Computed values

With r2SCAN+rVV10, we obtain for a shorted capacitor of wurtzite Al0.67Sc0.33N (0001) between Pt(111) electrodes (8 cation planes thick, ordered alloy with zigzag chains of the rarer cation, at -1% biaxial strain, fcc Pt strained to fit the film, abrupt single-domain model) (remark: not checked against measurements) an electric field in the film perpendicular to the interfaces (positive in the polarisation direction) of 2.0 MV/cm.

Calculations on Cl at the coincidence interface of Ir(111) with Al-terminated α-Al2O3(0001) (one solute atom per 0.77 nm², matched at 3:1 surface cells, rotated by 30°, Al2O3 strained by -1.1% and -1.1%) with DFT (PBEsol) (remark: not checked against measurements; an idealized interface, with no sites tried inside the Al2O3; the cell's two interfaces act on each other across the thin layer) yield an E_seg at the most favorable segregation site, relative to a substitutional site in bulk Ir (negative if bound) of -2.05 eV.

With a collision-limit estimate on ωB97M(2)//PBE0-D3(BJ), we obtain for the gas-phase reaction InMe2 → InMe + Me (remark: not checked against measurements) an upper-bound log10 k(p→∞) at 200 °C, with k in s⁻¹ of 3.9, an upper-bound log10 k(p→∞) at 300 °C, with k in s⁻¹ of 6.1 and an upper-bound log10 k(p→∞) at 400 °C, with k in s⁻¹ of 7.6.

Calculations on interstitial H near the interface of nitrided SiO2 on 4H-SiC(11-20) (5.3 Å into the 4H-SiC from interface 2, bonded to 1 C + 1 Si at charge +1, bonded to 4 Si at charge -1) with HSE06 hybrid DFT (remark: one site in one model; its depth differs with its charge; this method missed its lab check) yield an Et − Ev (+1/-1), 4H-SiC of 1.82 eV, an E_CBM − ε(+1/-1) in 4H-SiC of 1.31 eV, a trap energy ET − EV for the +1/-1 transition, with respect to the a-SiO2 valence band of 4.42 eV and an E_CBM(a-SiO2) − ε(+1/-1) of 3.05 eV.

With rev-vdW-DF2, we obtain for the I-transfer step from adsorbed MoI2 to the Mo(111) surface, MoI2* → MoI* + I* (remark: this method missed its lab check) a barrier height from the adsorbed reactant to the transition state of 0.34 eV.

Calculations on an interstitial O2 molecule in amorphous In-Ga-Zn oxide (In:Ga:Zn = 1:1:2) (at a site beside a void where it rests at charge 0 as a triplet O2 molecule, with O bonded to no metal, and O bonded to no metal) with HSE06 (relaxed in HSE06) (remark: a learned potential made the glass; not checked against measurements, and a related check on crystals missed; one site in one model; includes a lasting rearrangement of the glass) yield an effective two-electron correlation energy (U_eff) of -0.38 eV.

With r2SCAN+rVV10, we obtain for P21/c monoclinic ZrO2 with cation-site Sc (6.25%) and anion-site F (3.12%) (relaxed lattice parameters and positions (zero stress), one Zr30Sc2O62F2 SQS, no configurational averaging) an effective coordination number of F of 2.9 and a mean interatomic distance from F to its bonded neighbors of 2.191 Å.

With HISS, we obtain for a molecule of O2 occupying an interstice of an amorphous InGaZnO4 network quenched at 3 kelvin per picosecond (site next to a void, relaxing at q = 0 to triplet O2 with no O–metal bonds) (remark: a learned potential made the glass; not checked against measurements, and a related check on crystals missed; one site in one model; includes a lasting rearrangement of the glass) an effective two-electron correlation energy (U_eff) of 0.29 eV.